Simulation summary

According to HSE06 ΔSCF on r2SCAN+rVV10 geometries, a surface Ga atom (bonded to 3 O, and to C of the adsorbate; 2.0 Å below the adsorbate-free surface's top heavy atom) beside reacted AlEt3 (split into C4H10Al (on O) and C2H5 (on Ga)) on amorphous InGaZnO₄ with 6.9 OH groups/nm² (adsorption density 0.86 nm⁻²) (remark: its lab check passed, but had no case like this; one small patch, and a learned potential made the glass; the surface is metastable, as it has a lower form; other products may be lower) has a Ga 2p3/2 relative binding energy (substrate line set to zero) of -0.15 eV.